{"compound": "Ir-on-Ir(111) thermal ALD with the Ir(C₂H₄)₂(acac) half-cycle followed by the B₂H₆ half-cycle", "system": "doses: 10 Pa for 2 s then 100 Pa for 10 s, with 5 s purges, acac: acetylacetonate", "method": "a mean-field microkinetic model on r2SCAN+rVV10//rev-vdW-DF2 (worse than guessing on published processes)", "remark": "this model missed its lab check; the model has no sink for the precursor's carbon, so any that stays limits growth; saturation is unsure, as dense layers rebuild the surface; no growth of Ir, with solid B13C2 favoured; that may be false, as this functional puts deposition too far uphill; not yet steady", "net Ir growth per cycle at 100 °C [atoms/nm²]": 0.00}